Computed values

GGA-PBEsol predicts that YTi2Mn3 (space group P4/mmm) has a bulk modulus K of 120 GPa. GGA-PBEsol predicts that orthorhombic TiGaSi (space group Cmcm) has a resistivity ρ at 300 K of 19.3 μΩ·cm. SevenNet-l3i5 (machine-learned potential) predicts that PdAuSn4 (space group P4/mmm) has a heat of formation of -0.25 eV/atom. HSE gives orthorhombic ordered BeCdS0.5Te1.5 (space group Pmm2) a computed minimum direct energy gap of 1.933 eV. GGA-PBEsol gives trigonal RbHgAlF6 (space group P312) (remark: without LO-TO splitting) a highest optical phonon frequency at Γ of 545 cm^-1. HISS gives Cu2AuSbSe4 (space group I-42m) a volume of 23.9 A^3/atom. OFR2 predicts that ZrNbTi2Ge2 (space group I4mm) (remark: doubtful: it includes the strain energy of another functional's geometry) has a mixing enthalpy with respect to I4/mmm NbTiGe and I4/mmm ZrTiGe of -4.475 meV/atom. r2SCAN+D4 gives RbSrCaO6I (space group R3) (at 10 GPa) (remark: without LO-TO splitting) a highest optical phonon frequency at Γ of 784 cm^-1. LAK gives hexagonal Pd3Ni3GeSi2 (space group P-6) a heat of formation of -0.45 eV/atom. PBEsol+DMFT gives tetragonal Y3Ru2Cu (space group P4/mmm) a maximum dynamically screened moment of a d shell in the paramagnetic state of 0.069 μ_B, a highest instantaneous on-site magnetic moment of the d electrons of 1.449 μ_B and an effective mass enhancement of 1.078. GGA-PBEsol gives InGa3AlSb5 (space group R3m) a bulk modulus K of 49 GPa. GGA-PBEsol gives triclinic Mg5CdS2Se4 (space group P1) a CBM effective mass of 0.19 m_e. HSE gives Pb2HfNbO6 (space group R3m) (remark: without LO-TO splitting) a highest optical phonon frequency at Γ of 778 cm^-1. GGA-PBEsol gives BaAgO2 (space group P4/mmm) a ρ_calc of 7.070 g/cc, a mean nearest-neighbour (NN) spacing of 2.285 Å, a lattice parameter a of 4.234 Å, a c-axis lattice parameter of 3.632 Å and an avg. NN distance at the Ba site (6 neighbors) of 2.789 Å. r²SCAN gives hexagonal-diamond Ge (space group P6_3/mmc) (+2.4% biaxial strain parallel to (11-20)) a wavenumber of the lowest-lying optical phonon at the Brillouin zone centre (negative if imaginary) of 61.48 cm^-1. MACE-MPA-0 (machine-learned potential) gives monoclinic CdTlGaSe2Te2 (space group C2) a bulk modulus K of 24 GPa. LAK predicts that rhombohedral ordered Si0.5Sn0.5 (space group R-3m) (+0.5% strain applied along the [0001] axis) has a N(E) within ~0.2 eV of E_F of 0.160 states/eV per atom and a mean Fermi speed of 4.437 10⁵ m/s. HSE gives tetragonal RuRhPt2 (space group P4/mmm) a computed E_gap of 0.00 eV. HISS predicts that orthorhombic ZnPt2In (space group Cmcm) has a computed E_gap of 0.00 eV. rMS-RPBEl predicts that orthorhombic NbAuLi (space group Cmme) (cell parameters taken from NbAuAg) has a N(E) within ~0.2 eV of E_F of 0.468 states/eV per atom. r2SCAN+rVV10 gives monoclinic NbV3O10 (space group Pm) a computed E_gap of 1.76 eV. r²SCAN predicts that tetragonal Ca2MgNBi (space group P4/mmm) has a Hill shear modulus of 53.80 GPa, an E_VRH of 126.4 GPa, an elastic stiffness constant C11 of 130.4 GPa, an elastic stiffness constant C12 of 17.59 GPa, an elastic stiffness constant C13 of 39.70 GPa and an elastic stiffness constant C33 of 130.4 GPa. HSE03+SOC predicts that SrPdAs (space group P63/mmc) (on the lattice of SrPdP) has a computed E_gap of 0.00 eV. LDA predicts that wurtzite SiGe (space group P63mc) (remark: doubtful: it includes the strain energy of another functional's geometry) has a mixing enthalpy (reference states: Si and Ge, both in space group P63/mmc) of 20.06 meV/atom.